Calculated properties

| Compound | System | Theory | Remark | Ionization energy [eV] |
|---|---|---|---|---|
| In3GaS4 | sheet | DFT-PBE | doubtful | 6.38 |
| BiSbTe3 | nanosheet | DFT-PBE | - | 5.16 |
| BN | nanosheet, +3% biaxial strain in its plane | DFT (r2SCAN) | - | 6.15 |
| SnSSe | nanosheet | HSEsol | doubtful | 6.49 |
| In6TeSSe4 | nanosheet, +0.8% uniaxial strain in its plane, at right angles to a shortest lattice vector | DFT-PBE | doubtful | 5.81 |
| mercury tin bromide Hg2SnBr6 | nanosheet | DFT-PBE | - | 6.46 |
| In2TeSe | sheet, +3% biaxial strain in its plane | DFT (LDA) | doubtful | 5.88 |
| InGaSSe | sheet, +2.4% uniaxial strain in its plane, at right angles to a shortest lattice vector | PBEsol+D3(BJ) | doubtful | 6.03 |